First-principles data

## BaBiO4B [Pnma, #62], T = 300 K
DFT (r2SCAN) results
lattice thermal conductivity within one 100 nm grain (a): 0.96 W/(m K)
lattice thermal conductivity within one 100 nm grain (b): 3.5 W/(m K)
lattice thermal conductivity within one 100 nm grain (c): 1.1 W/(m K)

## Bi2Te2S [P21/m]
r2SCAN + SOC results
remark: The undoped crystal's own electrons and holes change the coefficient by 10 μV/K or more up to 10¹⁹ per cm³ at 300 K, up to 10²⁰ at 600 K and up to 10²¹ at 900 K, and the second set's often at heavier doping and lower temperature too. Those values, of which some even have their sign reversed, hang on the gap, and on giving electrons and holes the same relaxation time. r2SCAN usually makes a gap too narrow. HSE06 gives these bands a gap of 0.18 eV
undoped conductivity over relaxation time (best conducting, 300 K): 1.5 ×10¹⁸ per Ω m s
undoped conductivity over relaxation time (best conducting, 600 K): 11 ×10¹⁸ per Ω m s
undoped conductivity over relaxation time (best conducting, 900 K): 27 ×10¹⁸ per Ω m s
undoped conductivity over relaxation time (second, 300 K): 0.38 ×10¹⁸ per Ω m s
undoped conductivity over relaxation time (second, 600 K): 2.2 ×10¹⁸ per Ω m s
undoped conductivity over relaxation time (second, 900 K): 4.9 ×10¹⁸ per Ω m s

## Sr3ErRhO6 [R-3c]
DFT (r2SCAN) results
remark: 4f levels left out
energy above hull: 0.0 meV/atom
density: 6.74 g/cm³

## FeB-type MnB [Pnma]
DFT (r2SCAN) results
rms displacement along one axis at 0 K (Mn): 0.034 Å
rms displacement along one axis at 0 K (B): 0.053 Å

## Sc2H3P3O9 [P63/m, #176]
DFT (r2SCAN) results
mean phonon frequency (Sc): 286 cm-1
mean phonon frequency (H): 1447 cm-1
mean phonon frequency (P): 592 cm-1
mean phonon frequency (O): 482 cm-1

## VMg5O6 [C2/m, #12], T = 300 K
r2SCAN+U results
lattice thermal conductivity within one 100 nm grain (a): 18 W/(m K)
lattice thermal conductivity within one 100 nm grain (b): 16 W/(m K)
lattice thermal conductivity within one 100 nm grain (c): 18 W/(m K)

## ZrSr6O8 [Fm-3m, #225], negative charge carriers (e⁻)
HSE06 + SOC results
Seebeck coefficient at 300 K (doping 1e+18 per cm³): -422 μV/K
Seebeck coefficient at 300 K (doping 1e+19 per cm³): -233 μV/K
Seebeck coefficient at 300 K (doping 1e+20 per cm³): -122 μV/K
Seebeck coefficient at 300 K (doping 1e+21 per cm³): -52 μV/K

## Al2InF9 [P321, #150]
DFT (r2SCAN) results
rms displacement along one axis at 298 K (In): 0.074 Å
rms displacement along one axis at 298 K (Al): 0.072 Å
rms displacement along one axis at 298 K (F): 0.107 Å

## GaAgSe2 [P-4m2, #115]
r2SCAN+rVV10 results
energy above hull: 35 meV/atom
cohesive energy: 3.38 eV/atom
density: 5.70 g/cm³
expt.: GaAgSe2 (I-42d): cohesive energy = 3.651 eV per atom (mass spectrometry); GaAgSe2 (chalcopyrite, I-42d): density = 5.7 g/cm³ (298 K)

## ZnWO4 [P21/c], electrons
HSE06 + SOC results
highest power factor over relaxation time (300 K): 9.4 ×10¹⁰ W/(m K² s)
highest power factor over relaxation time (600 K): 21 ×10¹⁰ W/(m K² s)
highest power factor over relaxation time (900 K): 32 ×10¹⁰ W/(m K² s)

## MoHfO4 [C2/m, #12]
r2SCAN+U results
highest phonon frequency: 796 cm-1
mean phonon frequency: 363 cm-1
Debye temperature of the mean phonon frequency: 696 K
widest phonon gap: 22 cm-1
zero point energy: 67.5 meV/atom
isochoric specific heat at 298 K: 0.336 J/(g K)

## Ti2MgO5 [C2/c, #15], negative charge carriers (e⁻)
HSE06 + SOC results
highest power factor over relaxation time (300 K): 15 ×10¹⁰ W/(m K² s)
highest power factor over relaxation time (600 K): 30 ×10¹⁰ W/(m K² s)
highest power factor over relaxation time (900 K): 35 ×10¹⁰ W/(m K² s)